DFT results

compound & space group & theory & result \\
\hline
trigonal AcGaGe & P3m1 & r²SCAN & total magnetic moment per atom 0.0 μ_B/atom \\
Si dimer terminated by H on the left atom and CH3 on the right & - & VASP (PBE, initial state) & ΔE_B(Si 2p) of the right atom 0.07 eV \\